| formula | symmetry | system | method | remark | result |
|---|---|---|---|---|---|
| interstitial C at the (211) twin boundary in θ-CuAl2 | - | 2.71 solute atoms per nm² | DFT-r2SCAN | may include another fault beside the boundary; the solute changed the boundary's structure | d_min(C-Al) 2.03 angstrom; net atomic charge of the C solute from Bader analysis -3.32 e; Δδ_n (normal expansion, relative to clean GB) 0.02 angstrom |
| gold dialuminide (AuAl2) | No. 225 | one C atom captured by the Al monovacancy, C next to 4 Al and 1 Au, host Au displaced off the lattice sites | DFT-r2SCAN | - | shortest C-Al interatomic distance 2.09 angstrom; shortest C-Au interatomic distance 2.33 angstrom; C–vacancy distance (vacancy on the nearest ideal Au site) 0.79 angstrom; C displacement from the center of the nearest Al vacancy 3.1 angstrom |
| interstitial C at the Σ5 (310)[001] symmetric tilt grain boundary in L12 Al3Sc | - | 1.89 solute atoms per nm² | DFT-r2SCAN | - | d_min(C-Al) 2.04 angstrom; d_min(C-Sc) 2.20 angstrom; Δδ_n (normal expansion, relative to clean GB) 0.01 angstrom |
| Al3Ni2 | No. 164 | C_{i} migration, at the highest saddle for diffusion within the (001) plane, C next to 2 Al and 2 Ni | DFT-r2SCAN | - | shortest C-Al interatomic distance 1.90 angstrom; shortest C-Ni interatomic distance 2.00 angstrom; separation of the carbon atom from the closest ideal C-neighboring aluminum lattice site 1.49 angstrom; C jump distance 1.34 angstrom |
| fcc aluminum (111) junction containing 8 carbon atoms per square nanometre at the interface | - | listed from the bottom up, close-packed rows parallel, the two leads aligned | DFT-r2SCAN | an idealized interface | d_min(C-Al) 1.99 angstrom |
| AlOs | No. 221 | C_{i}, most stable site, C next to 2 Al and 4 Os | DFT-r2SCAN | - | shortest C-Al interatomic distance 1.92 angstrom; shortest C-Os interatomic distance 2.06 angstrom; separation of the carbon atom from the closest ideal C-neighboring aluminum lattice site 1.50 angstrom |
| rhodium aluminide (RhAl) | No. 221 | C_{i}, most stable site, C next to 2 Al and 4 Rh | DFT-r2SCAN | - | shortest C-Al interatomic distance 1.85 angstrom; shortest C-Rh interatomic distance 2.13 angstrom; separation of the carbon atom from the closest ideal C-neighboring aluminum lattice site 1.49 angstrom |